Simulation summary

ReWTe4 (P-6m2, #187), P = 4 GPa by rev-vdW-DF2 -> DOS within ~0.2 eV of EF 0.605 states/eV per atom, spin polarisation of the electronic states near the Fermi level 11.35 %, largest single-site spin moment (m_max) 0.273 μ_B
2H-lead(II) iodide (P-3m1, #164), biaxially strained by -2.25% in the (0001) plane by r2SCAN+D3(BJ) -> total energy per atom referenced to zero strain 4.037 meV per atom, mean in-plane stress σ∥ (positive = tensile) -0.687 GPa